[ωB97M-V//r2SCAN+rVV10] amorphous Al₂O₃ surface bearing 7.2 OH groups per nm², reaction O-H* + SiMe(NMe2)3 → O-SiMe(NMe2)2* + HNMe2 (SiMe(NMe2)3 = tris(dimethylamino)(methyl)silane), 1.11 nm² cell (remark: not checked against measurements; one patch of a glass that a learned potential made; the slab has a lower form): reaction energy to the fully separated products, referenced to the separated reactants = -1.28 eV
[optB88-vdW//r2SCAN+rVV10] Ru(0001) (clean surface), reaction tBuCOOH → O2CtBu* + H* (by O-H scission; tBuCOOH = pivalic acid), 1.01 nm² cell (remark: not checked against measurements): energy of the adsorbed products relative to the separated reactants, with surface annealing = -2.11 eV
[r2SCAN+rVV10//rev-vdW-DF2] dissociation of adsorbed CHCHCHC into CCHCHC* and H* on Si-terminated C54 TiSi₂(111) (remark: not checked against measurements; the surface itself rearranges): reaction energy E_rxn, non-interacting separate adsorbates = 0.31 eV
[r2SCAN+rVV10//rev-vdW-DF2] decomposition of surface-bound RhO₂ to surface-bound RhO and oxygen adatom on Rh(211) (remark: this method puts whole depositions too far uphill; the slab's lower magnetic state isn't used): reaction energy E_rxn, non-interacting separate adsorbates = -0.24 eV
[RPBE//rev-vdW-DF2] transfer of CH₃NCH₂ from adsorbed W(CH₃NCH₂) to the W(110) surface, leaving a W adatom (remark: this method puts whole depositions too far uphill): reaction energy E_rxn, non-interacting separate adsorbates = -0.37 eV
[rev-vdW-DF2//r2SCAN+rVV10] Co(0001) (clean surface), reaction Hf(NMe2)4 → Hf(NMe2)3* + NMe2* (Hf(NMe2)4 = tetrakis(dimethylamido)hafnium) at a full inhibitor layer of acetic acid (bound by AcOH → C2H3O2* + ½ H2; 6.8 per nm²), less one molecule per cell,, 1.47 nm² cell (remark: not checked against measurements): energy of the adsorbed products relative to the separated reactants = -0.65 eV
[r2SCAN+rVV10] non-crystalline Si₃N₄ with 4.3 surface NH₂ and 4.3 surface NH per square nanometer, reaction N-H* + SiH2(NEt2)2 → N-SiH(NEt2)2* + H2 (SiH2(NEt2)2 = bis(diethylamino)silane), 2.33 nm² cell (remark: not checked against measurements; its edge-sharing tetrahedra may be unusually reactive; one patch of a glass that a learned potential made; the slab has a lower form): energy of the adsorbed products relative to the separated reactants = -0.95 eV, reaction energy to the fully separated products, referenced to the separated reactants = -0.86 eV, ΔE, separated reactants → separated products, annealed surface = -1.39 eV, byproduct desorption energy, E_des = 0.09 eV
[rev-vdW-DF2] dissociation step C2(a) → 2 C(a) on RuAl(100) with an outermost Al layer (remark: not checked against measurements): reaction energy E_rxn, non-interacting separate adsorbates = 1.13 eV